Computed values

- Rh (Fm-3m), solute W on the (111) surface, unreconstructed, with the B step (close-packed, with a triangular microfacet), on the vicinal (332) surface with terraces 12.3 Å wide, one W per 8.0 Å of step, with W attached to the step as an adatom: LDA on rescaled PBEsol geometries W site moment, m(W) 0.0 μB
- vanadium aluminium carbide (P6_3/mmc), aluminum-site tungsten (W_Al): DFT (r2SCAN) W site moment, m(W) 0 μB, relaxation volume 1.3 Å³, minimum W-V distance 2.72 angstrom, minimum W-Al distance 2.85 angstrom